Computed values

At the RPBE//r2SCAN+rVV10 level, a neutral P atom on Si's site in clean Si(001)-2×1 with its top two layers of Ge (cell cross-section 2.36 nm² parallel to the surface) (remark: r2SCAN+rVV10 missed its lab check; may include the trapping of the dopant's carrier) shows a segregation energy from the ninth atomic layer to the third atomic layer (between the dimer rows) (negative if favourable) of -0.16 eV, a segregation energy from the ninth atomic layer to the third atomic layer (under a dimer row) (negative if favourable) of -0.55 eV, a segregation energy from the ninth atomic layer to the fourth atomic layer (between the dimer rows) (negative if favourable) of -0.15 eV, a segregation energy from the ninth atomic layer to the fourth atomic layer (under a dimer row) (negative if favourable) of -0.34 eV and a segregation energy from the ninth atomic layer to the sixth atomic layer (negative if favourable) of -0.16 eV. At the r2SCAN+rVV10 level, a neutral C atom on Si's site in adsorbate-free Sb-terminated Si(001) surface with 2×1 periodicity (cell cross-section 2.36 nm² parallel to the surface) (remark: this method missed its lab check) shows a segregation energy from the ninth atomic layer to the third atomic layer (between the dimer rows) (negative if favourable) of 0.29 eV, a segregation energy from the ninth atomic layer to the third atomic layer (under a dimer row) (negative if favourable) of -0.67 eV, a segregation energy from the ninth atomic layer to the fourth atomic layer (between the dimer rows) (negative if favourable) of 0.17 eV, a segregation energy from the ninth atomic layer to the fourth atomic layer (under a dimer row) (negative if favourable) of -0.43 eV and a segregation energy from the ninth atomic layer to the sixth atomic layer (negative if favourable) of -0.04 eV. According to HSE06-D3(BJ)//r2SCAN+rVV10, a neutral S atom on Si's site in H-terminated Si(001)-(2×1) (cell cross-section 2.36 nm² parallel to the surface) (remark: r2SCAN+rVV10 missed its lab check) has a segregation energy from the ninth atomic layer to the third atomic layer (between the dimer rows) (negative if favourable) of 0.01 eV, a segregation energy from the ninth atomic layer to the fourth atomic layer (between the dimer rows) (negative if favourable) of 0.12 eV, a segregation energy from the ninth atomic layer to the fourth atomic layer (under a dimer row) (negative if favourable) of -0.02 eV and a segregation energy from the ninth atomic layer to the sixth atomic layer (negative if favourable) of -0.03 eV. At the r2SCAN+rVV10 level, a neutral Sb atom on Si's site in clean Si(001)-2×1 with its top two layers of Ge (cell cross-section 2.36 nm² parallel to the surface) (remark: this method missed its lab check; may include the trapping of the dopant's carrier) shows a segregation energy from the ninth atomic layer to the third atomic layer (between the dimer rows) (negative if favourable) of -0.45 eV, a segregation energy from the ninth atomic layer to the fourth atomic layer (between the dimer rows) (negative if favourable) of -0.36 eV, a segregation energy from the ninth atomic layer to the fourth atomic layer (under a dimer row) (negative if favourable) of -0.20 eV and a segregation energy from the ninth atomic layer to the sixth atomic layer (negative if favourable) of -0.16 eV. According to RPBE//r2SCAN+rVV10, a neutral In atom on Si's site in clean Si(001)-2×1 with its top two layers of Ge (cell cross-section 2.36 nm² parallel to the surface) (remark: r2SCAN+rVV10 missed its lab check) has a segregation energy from the ninth atomic layer to the third atomic layer (between the dimer rows) (negative if favourable) of -0.85 eV, a segregation energy from the ninth atomic layer to the fourth atomic layer (between the dimer rows) (negative if favourable) of -0.53 eV and a segregation energy from the ninth atomic layer to the sixth atomic layer (negative if favourable) of -0.16 eV. According to HSE06-D3(BJ)//r2SCAN+rVV10, a neutral N atom on Si's site in Cl-terminated Si(001)-(2×1) (cell cross-section 2.36 nm² parallel to the surface) (remark: r2SCAN+rVV10 missed its lab check; includes a rearrangement of the surface) has a segregation energy from the ninth atomic layer to the third atomic layer (between the dimer rows) (negative if favourable) of 0.25 eV, a segregation energy from the ninth atomic layer to the third atomic layer (under a dimer row) (negative if favourable) of -0.49 eV, a segregation energy from the ninth atomic layer to the fourth atomic layer (between the dimer rows) (negative if favourable) of 0.20 eV, a segregation energy from the ninth atomic layer to the fourth atomic layer (under a dimer row) (negative if favourable) of -0.31 eV and a segregation energy from the ninth atomic layer to the sixth atomic layer (negative if favourable) of 0.00 eV. At the RPBE//r2SCAN+rVV10 level, a neutral C atom on Si's site in clean Si(001)-2×1 with its top two layers of Ge (cell cross-section 2.36 nm² parallel to the surface) (remark: r2SCAN+rVV10 missed its lab check) shows a segregation energy from the ninth atomic layer to the third atomic layer (between the dimer rows) (negative if favourable) of 0.26 eV, a segregation energy from the ninth atomic layer to the third atomic layer (under a dimer row) (negative if favourable) of -0.43 eV, a segregation energy from the ninth atomic layer to the fourth atomic layer (between the dimer rows) (negative if favourable) of 0.03 eV, a segregation energy from the ninth atomic layer to the fourth atomic layer (under a dimer row) (negative if favourable) of -0.49 eV and a segregation energy from the ninth atomic layer to the sixth atomic layer (negative if favourable) of -0.06 eV.